Simulation summary

formula & case & functional & remark & static dielectric tensor component ε$_{aa}$ & static ε$_{r}$ along b & zero-frequency relative permittivity for E ∥ c \\
\hline
anatase TiO2 with 1 Nd for Ti and 1 Ta for Ti in 8 formula units & lowest arrangement found, stress-free, space group P1, the ideal anatase cell's axes a ≤ b, single domain at 0 K and fixed strain & r2SCAN+rVV10 with its own Born charges and ε∞ & this method missed its lab check; the cell is polar, so this may be a frozen ferroelectric's response & 43.8 & 61.4 & 24.0 \\
anatase cell of 8 TiO$_{2}$ units with 2 Y and 1 W occupying Ti positions & most stable configuration found, cell and ions fully relaxed, P1 symmetry, ideal anatase axes (a ≤ b), single-domain response at fixed strain, T = 0 K & r2SCAN+rVV10 with its own Born charges and ε∞ & this method missed its lab check; the anatase cell is partly reconstructed; functionals disagree over twofold along one direction & 29.6 & 36.7 & 16.2 \\
perovskite compound SrHfO$_{3}$ & pseudomorphic (001) layer, in-plane strain ε$_{xx}$ = ε$_{yy}$ = -1%, P21/m, pseudocubic axes b ≥ a, one domain, constant-strain conditions at 0 K & r2SCAN+rVV10 with its own Born charges and ε∞ & not checked against measurements & 23.4 & 24.7 & 28.1 \\
rock-salt SrO & stress-free, space group Fm-3m, pseudocubic axes a ≤ b ≤ c, single domain at 0 K and fixed strain & r2SCAN+rVV10 with PBEsol's Born charges and ε∞ & - & 17.0 & 17.0 & 17.0 \\
anatase TiO2 & stress-free, space group I41/amd, the ideal anatase cell's axes a ≤ b, single domain at 0 K and fixed strain & r2SCAN+rVV10 with its own Born charges and ε∞ & this method missed its lab check & 54.8 & 54.8 & 26.6 \\
perovskite SrSnO3 & (001) film at +3% biaxial strain, space group Pnma, pseudocubic axes a ≤ b, single domain at 0 K and fixed strain & r2SCAN+rVV10 with its own Born charges and ε∞ & not checked against measurements & 19.0 & 19.0 & 14.2 \\
rutile modification of TiO$_{2}$ & single-domain (111) film, 25% of the misfit to IrO$_{2}$ accommodated elastically, C2/m structure, referred to ideal rutile axes a ≤ b, 0 K, constant-strain conditions & r2SCAN+rVV10 with its own Born charges and ε∞ & this method missed its lab check; its symmetry isn't settled; undoped rutile TiO2 comes out much too soft & 218 & 218 & 392 \\
Ba$_{2}$HfO$_{4}$ (Ruddlesden-Popper) & stress-free, space group I4/mmm, the ideal Ruddlesden-Popper cell's axes a ≤ b, single domain at 0 K and fixed strain & DFT-PBEsol & - & 42.5 & 42.5 & 19.7 \\
Ca$_{4}$Sn$_{3}$O$_{10}$ (Ruddlesden-Popper) & stress-free, space group P21/c, the ideal Ruddlesden-Popper cell's axes a ≤ b, single domain at 0 K and fixed strain & r2SCAN+rVV10 with PBEsol's Born charges and ε∞ & the Ruddlesden-Popper cell can't hold tilts that may lower it & 13.8 & 13.8 & 14.6 \\
perovskite compound TbScO$_{3}$ & orthorhombic Pnma, pseudocubic axes a ≤ b ≤ c, single domain at 0 K, cell clamped at its zero-stress geometry & DFT-PBEsol & - & 24.1 & 24.1 & 29.9 \\
perovskite SrGeO3 & stress-free, space group Pm-3m, pseudocubic axes a ≤ b ≤ c, single domain at 0 K and fixed strain & r2SCAN+rVV10 with its own Born charges and ε∞ & its symmetry isn't settled; the gap is narrow, which makes responses unsure & 19.5 & 19.5 & 19.3 \\